DFT results

DFT (r2SCAN) run on Ba2O8SrV2 [R-3m], neutral native strontium interstitial (Sr_i), supercell of 26 atoms finished: maximum host-atom displacement = 0.512 Å
DFT (r2SCAN) run on CaP4Sr2 [Cc], neutral native calcium interstitial (Ca_i), supercell of 28 atoms finished: maximum host-atom displacement = 0.923 Å
DFT (r2SCAN) run on GeIrTi [Pnma], neutral carbon at an interstitial site (C_i), supercell of 24 atoms finished: maximum host-atom displacement = 0.227 Å
DFT (r2SCAN) run on AlAu3Ba4 [Pmm2], neutral aluminum-site vacancy (V_Al), supercell of 32 atoms finished: maximum host-atom displacement = 0.389 Å
DFT (r2SCAN) run on GaAl2BP4 [P3m1], neutral Ga-on-P antisite (next to 1 B), 32-atom cell finished: maximum host-atom displacement = 0.181 Å
DFT (r2SCAN) run on AgRuSn4 [Fmmm], neutral native ruthenium interstitial (Ru_i), supercell of 24 atoms finished: maximum host-atom displacement = 0.178 Å
DFT (r2SCAN) run on CsF6HgSc [P312], neutral oxygen at an interstitial site (O_i), supercell of 27 atoms finished: maximum host-atom displacement = 1.289 Å
DFT (PBEsol) run on AgGa2La8 [P-1], neutral native gallium interstitial (Ga_i), supercell of 33 atoms finished: maximum host-atom displacement = 3.091 Å
rVV10 run on Mo3Se8V [Imm2], neutral oxygen at an interstitial site (O_i), supercell of 24 atoms finished: maximum host-atom displacement = 0.581 Å
DFT (r2SCAN) run on Cd3S4Zn [Cc], neutral hydrogen at an interstitial site (H_i), supercell of 32 atoms finished: maximum host-atom displacement = 0.398 Å
DFT (r2SCAN) run on Ag3SSe3Ta [R3m], neutral native silver interstitial (Ag_i), supercell of 32 atoms (remark: doubtful: the result may have an error that comes from the set-up or the analysis) finished: maximum host-atom displacement = 3.012 Å
DFT (r2SCAN) run on AuPd5 [C2/m], neutral carbon at an interstitial site (C_i), supercell of 36 atoms finished: maximum host-atom displacement = 0.129 Å
DFT (r2SCAN) run on Al2Ga3In2Sb7 [Imm2], neutral native aluminum interstitial (Al_i), supercell of 28 atoms finished: maximum host-atom displacement = 1.964 Å
DFT (r2SCAN) run on Cu2Hf3Zn9 [C2/m], neutral oxygen at an interstitial site (O_i), supercell of 28 atoms finished: maximum host-atom displacement = 0.365 Å
rVV10 run on S8TaV2W [P-6m2], neutral hydrogen at an interstitial site (H_i), supercell of 36 atoms finished: maximum host-atom displacement = 0.206 Å
DFT (r2SCAN) run on Ta3Ru [Pm-3n], neutral N interstitial, 32-atom cell finished: maximum host-atom displacement = 0.361 Å
hybrid DFT (HSE06) run on Cd2S3Se3Zn4 [P3m1], neutral native sulfur interstitial (S_i), supercell of 48 atoms finished: maximum host-atom displacement = 1.230 Å
DFT (r2SCAN) run on MgPb2SnTe4 [P2/m], neutral lithium at an interstitial site (Li_i), supercell of 32 atoms finished: maximum host-atom displacement = 0.350 Å
DFT (r2SCAN) run on AgSe3Sn2Te [R-3m], neutral nitrogen at an interstitial site (N_i), supercell of 28 atoms finished: maximum host-atom displacement = 1.477 Å
DFT (r2SCAN) run on Ni3Zn4 [P63/m], neutral C interstitial, 28-atom cell finished: maximum host-atom displacement = 0.256 Å
DFT (r2SCAN) run on Ca3N3Ta [Cmcm], neutral argon at an interstitial site (Ar_i), supercell of 28 atoms finished: maximum host-atom displacement = 0.243 Å
DFT (r2SCAN) run on C8Nb3Ta4V [P2/m], neutral oxygen at an interstitial site (O_i), supercell of 32 atoms finished: maximum host-atom displacement = 0.289 Å
r²SCAN+D3(BJ) run on 2H-Se2V, neutral hydrogen at an interstitial site (H_i), supercell of 24 atoms finished: maximum host-atom displacement = 0.075 Å
r²SCAN+rVV10 run on r-BN [R3m], neutral B interstitial, 64-atom cell finished: maximum host-atom displacement = 0.236 Å
DFT (r2SCAN) run on Bi2NiTi6 [P31m], neutral native nickel interstitial (Ni_i), supercell of 27 atoms finished: maximum host-atom displacement = 0.411 Å
DFT (r2SCAN) run on AuCu2 [P63/mmc], neutral copper-site vacancy (V_Cu) (12-fold site), supercell of 36 atoms finished: maximum host-atom displacement = 0.207 Å
DFT (r2SCAN) run on Al2Co8TiW [P3m1], neutral cobalt-site vacancy (V_Co) (site 1 of 4), supercell of 36 atoms finished: maximum host-atom displacement = 0.208 Å
hybrid DFT (HSE06) run on AlC2CsO6 [R-3], neutral native aluminum interstitial (Al_i), supercell of 40 atoms finished: maximum host-atom displacement = 1.292 Å
DFT (r2SCAN) run on Ag5Sr [F-43m], neutral oxygen at an interstitial site (O_i), supercell of 24 atoms finished: maximum host-atom displacement = 0.541 Å
hybrid DFT (HSE06) run on O2S3Sb2Sr2 [C2/m], neutral native antimony interstitial (Sb_i), supercell of 27 atoms finished: maximum host-atom displacement = 0.956 Å
DFT (r2SCAN) run on HfZr6In [P4/mmm], neutral Hf interstitial, 32-atom cell finished: maximum host-atom displacement = 1.378 Å
DFT (r2SCAN) run on Cs3IrF6 [C2/m], neutral O interstitial, 30-atom cell finished: maximum host-atom displacement = 2.452 Å